Formula	Symmetry	Theory	Result	experimental value
V2MoO8	Cm	r²SCAN	density 3.71 g/cm³; energy above competing phases 18 meV/atom; cohesive energy 5.73 eV/atom	-
4H-AgI	P63mc	r2SCAN+D4	density 6.01 g/cm³; energy above competing phases -88 meV/atom	AgI (cubic): density = 5.683 g/cm³ (303 K)